Computed values

## Cu(111) (bare) versus the hydroxylated monoclinic ZrO2(-111) surface (4.5 bridging OH groups per nm²), initial uptake of (cyclopentadienyl)trimethoxohafnium with no inhibitor, precursor at 10 Pa
transition-state theory on optB88-vdW//r²SCAN+rVV10 (no better than guessing on published processes) results
remark: r2SCAN+rVV10 missed its lab check on sticking probabilities; first steps on ideal surfaces, not a film's selectivity; the limits are for a further step that takes 1 s or no time; this approach missed its lab check on selectivity; uptake on ZrO2 may be too high
lower limit of log10 of the uptake rate on Cu(111) over that on ZrO2 (150 °C): -5.4
lower limit of log10 of the uptake rate on Cu(111) over that on ZrO2 (350 °C): -7.3